Computed values

With B2GP-PLYP-D3(BJ)//ωB97X-D3(BJ), we obtain for the gas-phase dissociative ionization e⁻ + Sn(dmamp)2 → Sn(dmamp) + dmamp⁺ (rearranged) + 2 e⁻ (dmamp: 1-dimethylamino-2-methyl-2-propoxo) (remark: not checked against measurements) a 0 K thermochemical limit for the reaction of 8.71 eV.

Calculations on the electron-induced ion-pair dissociation of gaseous FeF(CO) into CO⁺ and FeF⁻ with ωB97M-V//ωB97X-D3(BJ) (remark: not checked against measurements) yield a 0 K thermochemical limit for the reaction of 13.90 eV.